Simulation summary

When aluminum monosulfide (AlS) (P63/mmc) is calculated with derived from AMSET without the carriers' screening of phonons (r2SCAN's bands fitted to HSE06's, with spin-orbit coupling), and from the phonons' Boltzmann equation (r2SCAN+rVV10), the maximum n-type thermoelectric figure of merit at 600 K (κL scaled from 300 K) is 0.051.
We ran derived from AMSET without the carriers' screening of phonons (r2SCAN's bands fitted to HSE06's, with spin-orbit coupling), and from the phonons' Boltzmann equation (r2SCAN) on MgCd2O3 (magnesium cadmium oxide) (Cmc21) and found that its maximum n-type thermoelectric figure of merit at 600 K (κL scaled from 300 K) is 0.0362.
We ran derived from AMSET without the carriers' screening of phonons (r2SCAN's bands fitted to HSE06's, with spin-orbit coupling), and from the phonons' Boltzmann equation (r2SCAN) on Zn2TeS (Cm) and found that its maximum n-type thermoelectric figure of merit at 600 K (κL scaled from 300 K) is 0.053.
When Mg2K2Si2O7 (P-31m) is calculated with derived from AMSET without the carriers' screening of phonons (r2SCAN's bands fitted to HSE06's, with spin-orbit coupling), and from the phonons' Boltzmann equation (r2SCAN), the maximum n-type thermoelectric figure of merit at 600 K (κL scaled from 300 K) is 0.0242.